Computed values

Task: estimate the r2SCAN result for CsTcCoP2 (I-4m2).
Answer: atomic volume 22.1 A^3/atom

Q: What does r2SCAN give for orthorhombic barium zinc fluoride (BaZn$_2$F$_7$) (Cmmm)?
A: The magnetisation μ$_{0M}$ is 0.089 T and the DOS spin polarization at E$_F$ is -100 %.

Task: estimate the r2SCAN+rVV10 result for AuAsSe4 (P-1).
Answer: average QTAIM charge of Au 0.18 e, average QTAIM charge of As 0.64 e and average QTAIM charge of Se -0.21 e

Q: What does r2SCAN give for monoclinic rubidium yttrium plutonium oxide (Rb$_2$YPuO$_4$) (P2/m)?
A: The hole eff. mass (9° from a) is 14 m₀ and the hole eff. mass (9° from ab-plane normal) is 46 m₀.

Q: What does r2SCAN give for tetragonal Pd$_5$SnBi intermetallic (P4/mmm)?
A: The V$_{zz}$ at the Sn nucleus is -5.00 ×10²¹ V/m², the electric field gradient asymmetry η at the tin nucleus is 0.00, the V$_{zz}$ at the Bi nucleus is -0.45 ×10²¹ V/m², the electric field gradient asymmetry η at the bismuth nucleus is 0.00, the absolute value of eQV_zz/h at the bismuth nucleus is 4.59 MHz and the highest nuclear quadrupole resonance frequency of bismuth is 0.766 MHz.

Task: estimate the r2SCAN+rVV10 result for BaAgCuSe2 (Cmme).
Answer: m$_h$* (∥ b) 0.41 m₀, m$_h$* along a 0.56 m₀ and m$_h$* along c 1.6 m₀

Task: estimate the r2SCAN result for orthorhombic Pd$_2$Cu$_3$Ga$_8$ intermetallic (Cmmm).
Answer: R at λ = 450 nm 67 %, R at λ = 550 nm 67 %, R at λ = 633 nm 66 % and R at λ = 650 nm 66 %

Q: What does r2SCAN+rVV10 give for cubic calcium lanthanum selenide (CaLa$_2$Se$_4$) (Fd$\bar{3}$m)?
A: The shear modulus is 10.5 GPa, the elastic modulus is 29.4 GPa, the Poisson coefficient is 0.40, the crystal density is 4.42 g/cm3, the inverse volume compressibility is 46.8 GPa and the universal anisotropy index A^U is 1.3.

Task: estimate the HSE06 result for rhombohedral strontium calcium fluoride (SrCaF$_2$) (R$\bar{3}$m).
Answer: computed energy gap 0.00 eV

Task: estimate the r2SCAN result for WNi12Ge3 (P4/mmm).
Answer: germanium 4p occupation number per atom 3.1 and occupied Ge 4p band center relative to the Fermi level -5.15 eV

Task: estimate the r2SCAN result for Sc2MnGeC (P4/mmm).
Answer: B$_0$ 109 GPa

Task: estimate the r2SCAN result for orthorhombic B$_4$Fe$_2$Ir$_2$RhY$_2$ (Fmmm).
Answer: atomic volume 12.7 A^3/atom

Task: estimate the r2SCAN result for orthorhombic CaLaPd$_2$ intermetallic (Amm2).
Answer: Ca 3d PDOS at E$_F$ (states/eV/Ca atom) 0.33, La 5d PDOS at E$_F$ (states/eV/La atom) 0.92, La 4f PDOS at E$_F$ (states/eV/La atom) 0.083 and Pd 4d PDOS at E$_F$ (states/eV/Pd atom) 0.094

Q: What does r2SCAN give for BaNi2SbAs (P4/nmm)?
A: The E$_f$ is -0.61 eV/atom.

Q: What does r2SCAN+rVV10 give for tetragonal Cl$_4$Cs$_2$I$_2$Pa (I4/mmm)?
A: The electron density-of-states effective mass is 8.6 m₀, the conduction-band effective DOS at room temperature is 6.4e+20 cm^-3, the energy of the next same-spin conduction band above the lowest conduction band is 0.01 eV, the spin splitting between the conduction band edges is 0.47 eV, the valence-band density-of-states effective mass is 22 m₀ and the N$_v$ at room temperature is 2.6e+21 cm^-3.

Task: estimate the r2SCAN+rVV10 shifted to the HSE06 gap result for RuMo2Te4 (P1).
Answer: n(589 nm) at 23° from c 3.97, index of refraction at 35° to the a-axis for a wavelength of 589 nm 4.07 and refractive index for 589 nm light polarised at an angle of 46° to the b-axis 4.36